According to DFT-LDA, a neutral vacancy on the K sublattice in parascandolaite (potassium magnesium trifluoride) (40-atom supercell, referenced to the pure elements) (remark: doubtful: it includes the strain energy of another functional's geometry) has a formation enthalpy of 7.21 eV.
At the SevenNet-0 (machine-learned potential) level, a neutral O interstitial in C15 NaPt2 in Fd-3m (24-atom cell, Pt-rich) shows a formation enthalpy of -0.50 eV.